Stillinger-Weber (force field) run on ordered Cd0.5Hg0.5Te (space group P-4m2) finished: V/N = 33.8 A^3/atom